Calculated properties

compound  system  theory  shortest Ru-Rh distance from the solute [Å]  Bader charge of the Ru solute [e]  Voronoi volume of the Ru solute [Å³]
Ru at the Rh Σ3 (112)[1-10] symmetric tilt GB (fcc)  most stable site, one solute atom per 0.71 nm²  r²SCAN  2.62  0.23  13.4